half-Heusler TmNiSb | DFT-r2SCAN | square root of the per-axis mean-square displacement (MSD) of Tm at 298 K: 0.069 Å | square root of the per-axis mean-square displacement (MSD) of Ni at 298 K: 0.078 Å | square root of the per-axis mean-square displacement (MSD) of Sb at 298 K: 0.067 Å
Cr3B7O13Cl in F-43c | r2SCAN+U | square root of the per-axis mean-square displacement (MSD) of Cr at 298 K: 0.095 Å | square root of the per-axis mean-square displacement (MSD) of B at 298 K: 0.064 Å | square root of the per-axis mean-square displacement (MSD) of O at 298 K: 0.063 Å | square root of the per-axis mean-square displacement (MSD) of Cl at 298 K: 0.148 Å
CoP2 in P21/c | DFT-r2SCAN | square root of the per-axis mean-square displacement (MSD) of Co at 298 K: 0.050 Å | square root of the per-axis mean-square displacement (MSD) of P at 298 K: 0.058 Å
BaNbO2N in P4mm | DFT-r2SCAN | square root of the per-axis mean-square displacement (MSD) of Ba at 298 K: 0.079 Å | square root of the per-axis mean-square displacement (MSD) of Nb at 298 K: 0.059 Å | square root of the per-axis mean-square displacement (MSD) of O at 298 K: 0.088 Å | square root of the per-axis mean-square displacement (MSD) of N at 298 K: 0.084 Å
SmAlO3 in Pnma | DFT-r2SCAN | square root of the per-axis mean-square displacement (MSD) of Sm at 298 K: 0.062 Å | square root of the per-axis mean-square displacement (MSD) of Al at 298 K: 0.055 Å | square root of the per-axis mean-square displacement (MSD) of O at 298 K: 0.069 Å
Cu2ZnSnSe4 in I-42m | DFT-r2SCAN | square root of the per-axis mean-square displacement (MSD) of Cu at 298 K: 0.133 Å | square root of the per-axis mean-square displacement (MSD) of Zn at 298 K: 0.116 Å | square root of the per-axis mean-square displacement (MSD) of Sn at 298 K: 0.098 Å | square root of the per-axis mean-square displacement (MSD) of Se at 298 K: 0.101 Å
AgScTe2 in P-3m1 | r2SCAN+rVV10 | square root of the per-axis mean-square displacement (MSD) of Ag at 298 K: 0.161 Å | square root of the per-axis mean-square displacement (MSD) of Sc at 298 K: 0.107 Å | square root of the per-axis mean-square displacement (MSD) of Te at 298 K: 0.100 Å
Heusler Co2FeGe in Fm-3m | DFT-r2SCAN | square root of the per-axis mean-square displacement (MSD) of Co at 298 K: 0.063 Å | square root of the per-axis mean-square displacement (MSD) of Fe at 298 K: 0.062 Å | square root of the per-axis mean-square displacement (MSD) of Ge at 298 K: 0.063 Å
K3SbSe4 in R3c | r2SCAN+rVV10 | square root of the per-axis mean-square displacement (MSD) of K at 298 K: 0.204 Å | square root of the per-axis mean-square displacement (MSD) of Sb at 298 K: 0.136 Å | square root of the per-axis mean-square displacement (MSD) of Se at 298 K: 0.163 Å
AgInS2 in R-3m | DFT-r2SCAN | square root of the per-axis mean-square displacement (MSD) of Ag at 298 K: 0.148 Å | square root of the per-axis mean-square displacement (MSD) of In at 298 K: 0.100 Å | square root of the per-axis mean-square displacement (MSD) of S at 298 K: 0.106 Å
spinel CuCr2Te4 | r2SCAN+rVV10 | square root of the per-axis mean-square displacement (MSD) of Cu at 298 K: 0.104 Å | square root of the per-axis mean-square displacement (MSD) of Cr at 298 K: 0.093 Å | square root of the per-axis mean-square displacement (MSD) of Te at 298 K: 0.093 Å
Ba3Si6O12N2 in P-3 | DFT-r2SCAN | square root of the per-axis mean-square displacement (MSD) of Ba at 298 K: 0.095 Å | square root of the per-axis mean-square displacement (MSD) of Si at 298 K: 0.068 Å | square root of the per-axis mean-square displacement (MSD) of O at 298 K: 0.091 Å | square root of the per-axis mean-square displacement (MSD) of N at 298 K: 0.078 Å
ilmenite-type CuVO3 in R-3 | DFT-r2SCAN | square root of the per-axis mean-square displacement (MSD) of Cu at 298 K: 0.093 Å | square root of the per-axis mean-square displacement (MSD) of V at 298 K: 0.073 Å | square root of the per-axis mean-square displacement (MSD) of O at 298 K: 0.084 Å
SrSe2O5 in P-1 | DFT-r2SCAN | square root of the per-axis mean-square displacement (MSD) of Sr at 298 K: 0.099 Å | square root of the per-axis mean-square displacement (MSD) of Se at 298 K: 0.103 Å | square root of the per-axis mean-square displacement (MSD) of O at 298 K: 0.126 Å
PuBr3-type DyCl3 | r2SCAN+rVV10 | square root of the per-axis mean-square displacement (MSD) of Dy at 298 K: 0.103 Å | square root of the per-axis mean-square displacement (MSD) of Cl at 298 K: 0.111 Å
SrCaTi2O6 in Pmc21 | DFT-r2SCAN | square root of the per-axis mean-square displacement (MSD) of Sr at 298 K: 0.080 Å | square root of the per-axis mean-square displacement (MSD) of Ca at 298 K: 0.092 Å | square root of the per-axis mean-square displacement (MSD) of Ti at 298 K: 0.066 Å | square root of the per-axis mean-square displacement (MSD) of O at 298 K: 0.083 Å